DFT results

[r2SCAN+rVV10] rhombohedral Rb2Zr(BO3)2 (R-3m, No. 166): magnetization M = 0.0 μB per atom
[PBE0] orthorhombic KIO2F2 (Pca21, No. 29): magnetization M = 0.0 μB per atom
[PBE] hexagonal LuPt3B2 (P6/mmm, No. 191): magnetization M = 0.0 μB per atom
[r2SCAN] cubic Tl2MnCl6 (Fm-3m, No. 225): magnetization M = 0.0 μB per atom
[r2SCAN] KNaCaSn (F-43m): magnetization M = 0.0 μB per atom
[r2SCAN] tetragonal Cs2CdPdF6 (I4/mmm, No. 139): magnetization M = 0.0 μB per atom
[r2SCAN] trigonal Al2Si2O7 (P-31m, No. 162): magnetization M = 0.0 μB per atom
[r2SCAN] PbZrO4 (P2/c): magnetization M = 0.0 μB per atom
[r2SCAN] orthorhombic Y2Se3 (Fddd, No. 70): magnetization M = 0.0 μB per atom
[r2SCAN] NaNiAsO4 (R-3): magnetization M = 0.0 μB per atom
[r2SCAN+D4] Hg7Al2Cl8 (P-1): magnetization M = 0.0 μB per atom
[r2SCAN+rVV10] orthorhombic Cs2LiYBi2 (Pmc21, No. 26): magnetization M = 0.0 μB per atom
[r2SCAN] orthorhombic RbZn2P3 (Imm2, No. 44): magnetization M = 0.0 μB per atom
[r2SCAN+rVV10] orthorhombic Nb3N3Br2F (Pmmn, No. 59): magnetization M = 0.0 μB per atom
[r2SCAN] trigonal Hf6C5 (P-3m1, No. 164): magnetization M = 0.0 μB per atom
[PBE] monoclinic Na3VF6 (P21/c, No. 14): magnetization M = 0.2 μB per atom
[PBE] tetragonal FrFeCoAs2 (P4/nmm, No. 129): magnetization M = 0.0 μB per atom
[r2SCAN] rhombohedral Zr6Fe14Co8Zn (R3m, No. 160): magnetization M = 1.5 μB per atom
[r2SCAN+rVV10] RuP4 (C2221): magnetization M = 0.0 μB per atom
[r2SCAN+rVV10] Mn2ZrSe4 (Cmmm): magnetization M = 0.0 μB per atom
[PBE] orthorhombic LiCa3Ag2As3 (Amm2, No. 38): magnetization M = 0.0 μB per atom
[r2SCAN] orthorhombic MnUN2 (Pmmn, No. 59): magnetization M = 0.0 μB per atom
[HSEsol] tetragonal CsAg2As (I41/amd, No. 141): magnetization M = 0.0 μB per atom
[PBE] Rb3LuCl6 (R-3): magnetization M = 0.0 μB per atom